Calculated properties

Task: estimate the DFT-r2SCAN result for an O atom (bonded to 1 In, 1 Ga and 2 Zn; 3.91 Å from the defect) at interstitial H (charge -1; as H on metal; nearest metals Zn at 1.8 Å, In at 2.0 Å, Zn at 2.6 Å, Ga at 2.8 Å and Ga at 2.9 Å) in amorphous In-Ga-Zn oxide (In:Ga:Zn = 1:3:2) (remark: not checked against measurements; a learned potential made the glass; usually not the lowest form at this charge; without the cell's charged background, about 0.2 eV higher per unit of positive charge; with the core hole its sign may differ).
Answer: initial-state O 1s binding energy relative to the average for oxygen in the defect-free film -0.21 eV and initial-state O 1s core-level binding energy shift relative to the same atom in the defect-free structure -0.27 eV

Q: What does DFT-r2SCAN give for an O atom (bonded to 3 In and 1 Zn; 3.02 Å from the defect) at an O vacancy with one H 3.7 Å away (charge -1; as H on metal; the missing O was bonded to 1 In and 2 Zn; the metals nearest to the vacant site are Zn at 1.7 Å, In at 1.8 Å, Zn at 1.8 Å, Zn at 3.0 Å and In at 3.4 Å) in amorphous indium zinc oxide with an atomic In:Zn ratio of 2:1 (remark: not checked against measurements; a learned potential made the glass; it may ionize in a larger cell; metals trap two of the electrons, and in HSE06 such forms are almost never as stable as charge +1; without the cell's charged background, about 0.2 eV higher per unit of positive charge; with the core hole its sign may differ)?
A: The initial-state O 1s binding energy relative to the average for oxygen in the defect-free film is -0.34 eV and the initial-state O 1s core-level binding energy shift relative to the same atom in the defect-free structure is 0.02 eV.